Calculated properties

Formula  Theory  Remark  Result
TiN (100) [Fm-3m]/VFeSb (100) [F-43m] interface  r²SCAN+rVV10 with HSE06 band edges  this method failed a lab check: a barrier's change between two metals on one substrate  electron Schottky barrier 0.722 eV; hole Schottky barrier 0.722 eV
Bi (0001)/rock salt-structured BaO (001)  r²SCAN+rVV10 with HSE06 band edges  -  electron Schottky barrier 1.99 eV
LaZn5 (10-10) [P6/mmm]/CaSnO3 (10-14) [R-3] interface, lattice match 2  r²SCAN+rVV10 with HSE06 band edges  this method failed a lab check: a barrier's change between two metals on one substrate  electron Schottky barrier 0.123 eV; hole Schottky barrier 4.68 eV
Sn (100)/lithium niobate-structured LiNbO3 (11−20)  r²SCAN+rVV10 with HSE06 band edges  -  electron Schottky barrier 0.613 eV
Cr (100) [Im-3m]/AgLaOS (001) [P4/nmm] interface  r²SCAN+rVV10 with HSE06 band edges  this method failed a lab check: a barrier's change between two metals on one substrate  electron Schottky barrier 1.02 eV; hole Schottky barrier 1.37 eV
Zr3O (0001) [R-3c]/ThOTe (001) [P4/nmm] interface  r²SCAN+rVV10 with HSE06 band edges  this method failed a lab check: a barrier's change between two metals on one substrate  electron Schottky barrier -0.264 eV; hole Schottky barrier 0.806 eV
Ru (0001) [P63/mmc]/InPS4 (100) [I-4] interface  r²SCAN+rVV10 with HSE06 band edges  this method failed a lab check: a barrier's change between two metals on one substrate  electron Schottky barrier 1.52 eV; hole Schottky barrier 1.95 eV
TiN (100) [Fm-3m]/RuSe2 (100) [Pa-3] interface  r²SCAN+rVV10 with HSE06 band edges  this method failed a lab check: a barrier's change between two metals on one substrate  electron Schottky barrier 0.300 eV; hole Schottky barrier 0.927 eV
Pd4Se (110) [P-421c]/Al2O3 (100) [C2/m] interface  r²SCAN+rVV10 with HSE06 band edges  this method failed a lab check: a barrier's change between two metals on one substrate  electron Schottky barrier 2.65 eV; hole Schottky barrier 3.98 eV
W (110)/β-YF3-structured YF3 (001)  r²SCAN+rVV10 with HSE06 band edges  -  electron Schottky barrier 3.68 eV
NiSb (10-10) [P63/mmc]/AlSb (110) [F-43m] interface  r²SCAN+rVV10 with HSE06 band edges  this method failed a lab check: a barrier's change between two metals on one substrate  electron Schottky barrier 1.03 eV; hole Schottky barrier 0.520 eV
TiAl (101) [P4/mmm]/MgBe2N2 (0001) [P-3m1] interface, lattice match 3  r²SCAN+rVV10 with HSE06 band edges  this method failed a lab check: a barrier's change between two metals on one substrate  electron Schottky barrier 3.03 eV; hole Schottky barrier 2.40 eV